Crystal  Space group  System  Method  IP [eV]
NaBiTe₂ (11-20) surface  R-3m  9.0 Å film  DFT (PBE)  4.89
RbBr  Pm-3m  (110) surface, 5.6 Å film  PBE+D3(BJ)  5.30
NaBiSe2  Fd-3m  (001) surface, 6.0 Å film  HSE06@PBE  5.34
AlBNP  P3m1  (11-20) surface, 6.3 Å film  HSE06@PBE  5.78